Task: estimate the DFT (LDA) result for a (10-10)-oriented surface of 3R-copper indium oxide (5.7 Å thick film).
Answer: E_vac − EF 5.9 eV

Q: What does DFT-PBEsol give for a (110)-oriented surface of B2 cobalt aluminide (Pm-3m, cubic) (12.0 Å thick film)?
A: The E_vac − EF is 5.0 eV.

Task: estimate the DFT-PBEsol result for the (11-20) surface of EuGe2-type CaSi2 (P-3m1) (11.6 Å film).
Answer: E_vac − EF 4.0 eV

Task: estimate the PW91 result for the (100) surface of TaMn (Cmmm) (11.1 Å film) (remark: doubtful).
Answer: E_vac − EF 3.1 eV

Task: estimate the DFT (LDA) result for the (100) surface of Cu3Al (Pmmn) (8.5 Å film).
Answer: E_vac − EF 4.9 eV

Q: What does DFT-r2SCAN give for a (001)-oriented surface of TiGeSi (C2/c, monoclinic) (8.6 Å thick film)?
A: The E_vac − EF is 3.8 eV.

Task: estimate the DFT-PBEsol result for a (100)-oriented surface of LaSbTe (P4/nmm, tetragonal) (6.5 Å thick film).
Answer: E_vac − EF 4.3 eV

Q: What does DFT-PBE give for a (11-20)-oriented surface of TiCu (P-6m2, hexagonal) (5.4 Å thick film)?
A: The E_vac − EF is 3.3 eV.

Q: What does DFT (LDA) give for a (110) film of MnZnS2 (thickness ≈ 7 Å, indexed as {100} in the underlying cubic cell, Mg substituted for the outermost Mn) (remark: doubtful)?
A: The E_vac − EF is 4.3 eV.

Task: estimate the DFT-r2SCAN result for the (010) surface of LuRuB4 (Pbam) (11.4 Å film).
Answer: E_vac − EF 4.5 eV

Q: What does DFT-PBEsol give for a (100)-oriented surface of SrCu2Ge2 (I4/mmm, tetragonal) (8.4 Å thick film)?
A: The E_vac − EF is 4.0 eV.

Q: What does DFT-r2SCAN give for a sheet of TaWMoS6?
A: The E_vac − EF is 5.9 eV.

Task: estimate the DFT (LDA) result for a (010) film of TiSi (titanium monosilicide) (roughly 9 Å in thickness, outermost Si sites occupied by Al).
Answer: E_vac − EF 4.3 eV

Q: What does DFT-PBEsol give for a (100)-oriented surface of Zr2N (P42/mnm, tetragonal) (8.1 Å thick film)?
A: The E_vac − EF is 3.3 eV.

Q: What does PW91 give for a (10-10)-oriented surface of hexagonal close-packed ruthenium metal (9.4 Å thick film)?
A: The E_vac − EF is 4.9 eV.
As measured, it has a work function of 4.6 eV (single crystal, (10-10) face, recommended from several methods).

Task: estimate the DFT-PBE result for the point defect P_O in a sheet of NaOH (sodium hydroxide) (25% P substitution) (remark: doubtful).
Answer: E_vac − EF 4.6 eV

Q: What does DFT-PBEsol give for a (100)-oriented surface of WCrSi4 (C2/m, monoclinic) (15.3 Å thick film) (remark: doubtful)?
A: The E_vac − EF is 4.4 eV.

Task: estimate the DFT-PBE result for a (100)-oriented surface of LaRu2Si2 (I4/mmm, tetragonal) (4.2 Å thick film).
Answer: E_vac − EF 4.1 eV

Q: What does r2SCAN+D3(BJ)-ATM give for a (001)-oriented surface of orthorhombic palladium monogermanide (9.3 Å thick film)?
A: The E_vac − EF is 4.6 eV.

Task: estimate the DFT-PBEsol result for the point defect As_Te in a sheet of TiSTe (sublattice concentration 1/12) (remark: doubtful).
Answer: E_vac − EF 5.1 eV

Task: estimate the DFT-PBE result for a (11-20)-oriented surface of HfZrCN (R3m, rhombohedral) (8.1 Å thick film).
Answer: E_vac − EF 3.2 eV

Q: What does DFT (LDA) give for the (110) surface of β1-NiZn (P4/mmm) (3.8 Å film)?
A: The E_vac − EF is 4.4 eV.

Q: What does DFT-PBE give for the (110) surface of ZrOs (Pm-3m) (9.3 Å film)?
A: The E_vac − EF is 4.4 eV.

Q: What does BLYP give for a (100)-oriented surface of KNi2Se2 (I4/mmm, tetragonal) (5.8 Å thick film)?
A: The E_vac − EF is 3.3 eV.